{"compound": "cubic CsPbBr3(100)/NaBr(100) interface", "method": "r2SCAN+rVV10", "ideal work of separation (W_sep) [J m⁻²]": 0.374, "shortest nearest-neighbor distance across the interface [Å]": 3.07, "interfacial dipole [eV]": 0.192}
{"compound": "BaTiSi3O9(0001)/Ge(111) interface", "method": "r2SCAN+rVV10", "ideal work of separation (W_sep) [J m⁻²]": 2.64, "shortest nearest-neighbor distance across the interface [Å]": 1.80, "interfacial dipole [eV]": 2.36}
{"compound": "Cmmm Nb5B6(010) on Im-3m W(110)", "method": "r2SCAN+rVV10", "ideal work of separation (W_sep) [J m⁻²]": 4.99, "shortest nearest-neighbor distance across the interface [Å]": 2.64, "contact potential difference Φ(Nb5B6) − Φ(W) [eV]": -1.05}
{"compound": "P63/mmc Zn(0001) on I41/amd ThSiO4(110), fit 2", "method": "r2SCAN+rVV10", "remark": "this method failed a lab check: work of separation", "ideal work of separation (W_sep) [J m⁻²]": 0.541}
{"compound": "Fm-3m CeO2(111) on Fm-3m Cs2TeCl6(111)", "method": "r2SCAN+rVV10", "ideal work of separation (W_sep) [J m⁻²]": 0.371, "shortest nearest-neighbor distance across the interface [Å]": 3.34, "interfacial dipole [eV]": 0.716}
{"compound": "Cmcm ScGe2(021) on Pnma LaYO3(100)", "method": "r2SCAN+rVV10 with HSE06 band edges", "remark": "this method failed a lab check: a barrier's change between two metals on one substrate", "electron barrier height [eV]": 3.40, "hole barrier height [eV]": 2.96}
{"compound": "InTaO4(010) on a CuInSe2(101) substrate", "method": "r2SCAN+rVV10 with HSE06 band edges", "valence band offset (InTaO4 relative to CuInSe2) [eV]": -2.61, "conduction band offset (InTaO4 relative to CuInSe2) [eV]": 2.00}
{"compound": "Ni3Si(111)/Au(111) interface", "method": "r2SCAN+rVV10", "ideal work of separation (W_sep) [J m⁻²]": 2.96, "shortest nearest-neighbor distance across the interface [Å]": 2.43, "contact potential difference Φ(Ni3Si) − Φ(Au) [eV]": -0.246}
{"compound": "I4/mmm Ca4Sb2O(001) on Fm-3m SrTe(100)", "method": "r2SCAN+rVV10 with HSE06 band edges", "valence band offset (Ca4Sb2O relative to SrTe) [eV]": 0.713, "conduction band offset (Ca4Sb2O relative to SrTe) [eV]": -0.120}
{"compound": "interface of AlxGa1−xN (x = 0.625) with AlxGa1−xN (x = 0.5), (10−10) orientation, at the in-plane lattice constant of GaN", "method": "HSE06+SOC", "remark": "this method failed a lab check: barrier for holes", "valence band offset (Al0.625Ga0.375N relative to Al0.5Ga0.5N) [eV]": -0.170}
{"compound": "Ni(111)/LiNbO2(0001) interface", "method": "r2SCAN+rVV10 with HSE06 band edges", "remark": "this method failed a lab check: a barrier's change between two metals on one substrate", "electron barrier height [eV]": 2.20, "hole barrier height [eV]": 0.154}
{"compound": "Fm-3m ZrB12(110) on Fm-3m HfO2(110)", "method": "r2SCAN+rVV10", "shortest nearest-neighbor distance across the interface [Å]": 1.43, "interfacial dipole [eV]": 2.80}
{"compound": "VNi3(001)/PtS(101) interface", "method": "r2SCAN+rVV10", "remark": "this method failed a lab check: work of separation", "ideal work of separation (W_sep) [J m⁻²]": 3.41}
{"compound": "CaMoO4(001)/cubic C(110) interface, fit 3", "method": "r2SCAN+rVV10", "shortest nearest-neighbor distance across the interface [Å]": 1.39}
{"compound": "WSi2(110)/trigonal La2O3(0001) interface", "method": "r2SCAN+rVV10", "shortest nearest-neighbor distance across the interface [Å]": 2.03, "interfacial dipole [eV]": 1.26}
{"compound": "interface of β-(AlxGa1−x)2O3 (x = 0.375) with β-AlGaO3, (010) orientation, at the in-plane lattice constant of β-Ga2O3", "method": "a dielectric-dependent hybrid+SOC", "remark": "this method failed a lab check: barrier for holes", "valence band offset (β-Al0.75Ga1.25O3 relative to β-AlGaO3) [eV]": 0.0168}
{"compound": "TiMo3", "space_group": "Immm, no. 71", "system": "(101) face", "method": "DFT (r2SCAN)", "surface energy [J m⁻²]": 3.20}
{"compound": "Nb3Au on amorphous ZrO2", "method": "DFT (r2SCAN)", "remark": "a learned potential made the glass; this method failed a lab check: effective work function on HfO₂", "effective work function [eV]": 4.00}
{"compound": "P-3m1 Nd2O3(0001) on P-3m1 CaZn2P2(0001)", "method": "r2SCAN+rVV10", "ideal work of separation (W_sep) [J m⁻²]": 1.77, "shortest nearest-neighbor distance across the interface [Å]": 2.02, "interfacial dipole [eV]": -1.44}
{"compound": "CuAl(001)/Li2O(111) interface", "method": "r2SCAN+rVV10 with HSE06 band edges", "remark": "this method failed a lab check: a barrier's change between two metals on one substrate", "electron barrier height [eV]": 3.49, "hole barrier height [eV]": 3.18}
{"compound": "LaTaO4(100) on a KMgF3(110) substrate", "method": "r2SCAN+rVV10 with HSE06 band edges", "valence band offset (LaTaO4 relative to KMgF3) [eV]": 3.21, "conduction band offset (LaTaO4 relative to KMgF3) [eV]": -1.59}
{"compound": "Mo0.25W0.75S2 on PtTeS", "method": "r2SCAN+rVV10 with HSE06 band edges", "conduction band offset (Mo0.25W0.75S2 relative to PtTeS) [eV]": 1.28}
{"compound": "Pt(110)/BaSiN2(010) interface", "method": "r2SCAN+rVV10", "remark": "this method failed a lab check: work of separation", "ideal work of separation (W_sep) [J m⁻²]": 1.24}
{"compound": "LiC(101)/CuGaS2(110) interface, fit 3", "method": "r2SCAN+rVV10", "ideal work of separation (W_sep) [J m⁻²]": 0.706, "shortest nearest-neighbor distance across the interface [Å]": 1.99, "interfacial dipole [eV]": -1.97}
{"compound": "Ba3Lu4O9", "space_group": "R32, no. 155", "method": "DFT (r2SCAN)", "bulk modulus [GPa]": 118}
{"compound": "CaSb2O6(10-11) on an AgCl(100) substrate", "method": "r2SCAN+rVV10 with HSE06 band edges", "valence band offset (CaSb2O6 relative to AgCl) [eV]": -2.39, "conduction band offset (CaSb2O6 relative to AgCl) [eV]": 0.0593}
{"compound": "Cu/Ga2AsSb(110) Schottky contact", "method": "DFT (r2SCAN)", "specific interfacial energy [J m⁻²]": 0.963}
{"compound": "Ta(110)/Sb2Te2Se(0001) interface", "method": "r2SCAN+rVV10", "shortest nearest-neighbor distance across the interface [Å]": 2.70, "interfacial dipole [eV]": 0.715}
{"compound": "BaF2(110)/TlBiS2(10-14) interface", "method": "r2SCAN+rVV10", "ideal work of separation (W_sep) [J m⁻²]": 0.509, "shortest nearest-neighbor distance across the interface [Å]": 2.77, "interfacial dipole [eV]": -1.10}
{"compound": "P-421m BaTe3(001) on I4mm Pb2ZrTiO6(110) [perovskite (100)]", "method": "r2SCAN+rVV10 with HSE06 band edges", "valence band offset (BaTe3 relative to Pb2ZrTiO6) [eV]": -0.550}
{"compound": "I-42d CuAlSe2(103) on Pnma Sr2Sn(100)", "method": "r2SCAN+rVV10", "ideal work of separation (W_sep) [J m⁻²]": 1.23, "shortest nearest-neighbor distance across the interface [Å]": 2.73, "interfacial dipole [eV]": 3.42}
{"compound": "Fm-3m Co2MnSn(100) on Fm-3m Cu(111), fit 4", "method": "r2SCAN+rVV10", "ideal work of separation (W_sep) [J m⁻²]": 3.41, "shortest nearest-neighbor distance across the interface [Å]": 2.38, "contact potential difference Φ(Co2MnSn) − Φ(Cu) [eV]": -0.666}